RPBE//rev-vdW-DF2 gives ZrI4* + AlCl2* → AlCl2I* + ZrI3* on the Al-terminated (110) surface of D0₂₃ ZrAl3 an activation barrier from reactants adsorbed at infinite separation of 0.41 eV.

RPBE//rev-vdW-DF2 predicts that c-[CCHCH(O)CHCH]* + O* → c-[CCCHCH(O)CH]* + OH* on Ir(100) has an activation barrier from reactants adsorbed at infinite separation of 1.29 eV.

rev-vdW-DF2 gives the reaction Ru(cymene)(tmm)* + O* → Ru(cyclo[C(CH(CH3)2)CHCHC(CH2)CHCH])(tmm)* + OH* on Ru(0001) precovered with 7.5 O per nm² (1.59 nm² cell, cymene: p-cymene, tmm: trimethylenemethane) (remark: this method missed its lab check on clean surfaces' barriers) an activation barrier from reactants adsorbed at infinite separation of 1.49 eV.

optB88-vdW//rev-vdW-DF2 gives the reaction Ni(CH2CHCH2)(Cp)* + H* → Ni(Cp)* + CH3CHCH2* on Al-terminated Ni2Al3(10-11) (remark: the same calculation in rev-vdW-DF2 missed its lab check; only an estimate, as no saddle converged) an activation barrier from reactants adsorbed at infinite separation of 1.14 eV.

r²SCAN+rVV10//rev-vdW-DF2 predicts that the step NH2* + O* → NH* + OH* on tetragonal MoSi2(110) terminated by Mo/Si (remark: the same calculation in rev-vdW-DF2 missed its lab check) has an activation barrier from reactants adsorbed at infinite separation of 1.01 eV.

r²SCAN+rVV10//rev-vdW-DF2 gives the reaction NiCp2* + O* → Ni(Cp)* + cyclo[CH(O)CHCHCHCH]* on Ni(111) (remark: the same calculation in rev-vdW-DF2 missed its lab check; the program warned about an electronic state; the path may rise further; a lower path, on which other bonds change too, may exist; only an estimate, as no saddle converged) an activation barrier from reactants adsorbed at infinite separation of 0.30 eV.

rev-vdW-DF2 predicts that the step HfF4* + SiH3* → HfF3* + SiH3F* on the Si-terminated (210) facet of HfSi (axes b < c < a) (remark: this method missed its lab check) has an activation barrier from reactants adsorbed at infinite separation of 0.95 eV.

r²SCAN+rVV10//rev-vdW-DF2 predicts that the surface reaction RhCl(CO)2* + O* ⟶ RhCl(CO)* + CO2* on the Rh(100) slab (remark: the same calculation in rev-vdW-DF2 missed its lab check; the saddle is only one stage's, and another may be higher; a lower path, on which other bonds change too, may exist; DFT didn't follow the whole path) has an activation barrier from reactants adsorbed at infinite separation of 1.43 eV.